Within PET-OMAD-S (machine-learned potential), a neutral hafnium vacancy (V_{Hf}) in HfZr₂CN₂ (space group P3m1) (24-atom simulation cell, with respect to the elemental phases) is found to have a formation energy E_f of 5.7 eV.
Within PET-OMat-S (machine-learned potential), neutral interstitial carbon (Cᵢ) in fcc Ru (27-atom simulation cell, with respect to the elemental phases) is found to have a formation energy E_f of 0.4 eV.
Within BLYP, a neutral tungsten vacancy (V_{W}) in ZrWN₂ (space group P6̄m2) (32-atom simulation cell, with respect to the elemental phases) (remark: doubtful: it includes the strain energy of another functional's geometry) is found to have a formation energy E_f of -1.9 eV.
A neutral selenium vacancy (V_{Se}) in stannite CuZn₂InSe₄ (32-atom simulation cell, with respect to the elemental phases) was studied in GGA-PBEsol, where its formation energy E_f equals 2.6 eV.
Within PET-OMat-S (machine-learned potential), a neutral Ti vacancy in Zr3TiN4 (space group Pm-3m) (32-atom cell, from the pure elements) is found to have a formation energy E_f of 2.1 eV.
A neutral gallium vacancy (V_{Ga}) (site 2 of 4) in Ga₂AlAs₂Sb (space group P1) (24-atom simulation cell, with respect to the elemental phases) was studied in GGA-PBE (remark: doubtful), where its formation energy E_f equals 2.3 eV.
Neutral interstitial hydrogen (Hᵢ) in WN (space group P3m1) (supercell of 36 atoms, under nitrogen-rich conditions) was studied in r²SCAN, where its formation energy E_f equals -0.1 eV.
Within PET-OMat-S+D3(BJ) (machine-learned potential), a neutral Se-on-S antisite (site 1 of 2) in GeSSe (space group P3m1) (24-atom cell, from the pure elements) is found to have a formation energy E_f of 0.2 eV.